First-principles data

Q: What does PET-MAD-S 1.6+D3(BJ) (machine-learned potential) give for In3Ga2PAs4 (Imm2)?
A: The volume is 25.2 Å^3/atom.

Task: estimate the GGA-PBE result for SnGe (I-4m2).
Answer: volume 24.2 Å^3/atom

Q: What does GGA-PBEsol give for full-Heusler NbFe2Al (-1.5% equibiaxial strain in (001))?
A: The volume is 12.3 Å^3/atom.

Q: What does GGA-PBE give for Au2CuGe3 (P-3m1)?
A: The volume is 18.8 Å^3/atom.

Task: estimate the optB88-vdW result for YScAlN3 (Imm2).
Answer: volume 11.7 Å^3/atom

Task: estimate the GGA-PBEsol result for AlP (P6_3/mmc).
Answer: volume 19.4 Å^3/atom

Q: What does GGA-PBE give for NbMoV2O8 (Pmmm) (-1.6% equibiaxial strain in (001))?
A: The volume is 10.7 Å^3/atom.

Task: estimate the GFN1-xTB (tight binding) result for GaAl3P3As (Pmm2).
Answer: volume 21.7 Å^3/atom

Q: What does PET-OMat-S (machine-learned potential) give for CrCo3Si4 (R3)?
A: The volume is 11.3 Å^3/atom.

Task: estimate the GGA-PBEsol result for Zr4Al2CN (P-3m1) (-4.5% uniaxial strain along [11-20]).
Answer: volume 16.1 Å^3/atom

Q: What does GGA-PBEsol give for WSiC2 (P3m1) (at 8 GPa)?
A: The volume is 11.1 Å^3/atom.

Task: estimate the GGA-PBE result for FeCoB (Fmmm).
Answer: volume 8.9 Å^3/atom